Calculated properties

Within a collision-limit estimate on ωB97M(2)//PBE0-D3(BJ), the gas-phase reaction TaMe5 → TaMe4 + Me (remark: not checked against measurements) is found to have a log10 of an upper bound on the high-pressure rate constant in s⁻¹ (200 °C) of -7.2, a log10 of an upper bound on the high-pressure rate constant in s⁻¹ (300 °C) of -2.6 and a log10 of an upper bound on the high-pressure rate constant in s⁻¹ (400 °C) of 0.6.